crystal, system, method, remark, result
H-covered 2×2 GaN(0001) with adsorbed N adatoms, "neutral Zn atom on Ga's site, A = 1.05 nm² per surface cell", RPBE//r2SCAN+rVV10, r2SCAN+rVV10 missed its lab check; the polar slab has an unscreened field, segregation energy from the fifth atomic layer to the top atomic layer (a covered site) (negative if favourable) 0.36 eV; total-energy difference E3 − E5 for segregation from the fifth to the third atomic layer -0.46 eV
H-terminated GaN(0001), "neutral Sc atom on Ga's site, 75% H coverage of the top-layer atoms, lateral cell area 1.05 nm²", RPBE//r2SCAN+rVV10, r2SCAN+rVV10 missed its lab check, segregation energy from the fifth atomic layer to the top atomic layer (a covered site) (negative if favourable) 0.81 eV; segregation energy from the fifth atomic layer to the top atomic layer (a threefold site) (negative if favourable) -0.31 eV; total-energy difference E3 − E5 for segregation from the fifth to the third atomic layer 0.02 eV
H-covered 2×2 GaN(0001) with adsorbed N adatoms, "neutral B atom on Ga's site, A = 1.05 nm² per surface cell", RPBE//r2SCAN+rVV10, r2SCAN+rVV10 missed its lab check, segregation energy from the fifth atomic layer to the top atomic layer (a covered site) (negative if favourable) -0.64 eV; total-energy difference E3 − E5 for segregation from the fifth to the third atomic layer -0.24 eV
H-covered 2×2 GaN(0001) with adsorbed N adatoms, "neutral Y atom on Ga's site, A = 1.05 nm² per surface cell", RPBE//r2SCAN+rVV10, r2SCAN+rVV10 missed its lab check, segregation energy from the fifth atomic layer to the top atomic layer (a covered site) (negative if favourable) 0.33 eV; segregation energy from the fifth atomic layer to the top atomic layer (a site that bears an adatom) (negative if favourable) -1.43 eV; total-energy difference E3 − E5 for segregation from the fifth to the third atomic layer -1.39 eV